Simulation summary

## U$_{3}$Pt$_{4}$Ge$_{4}$ in Immm, orthorhombic
r2SCAN meta-GGA results
magnetic moment: 0.0 μB per atom

## Sr$_{6}$Sn$_{2}$OF in Fm$\bar{3}$m, cubic
r2SCAN meta-GGA results
magnetic moment: 0.0 μB per atom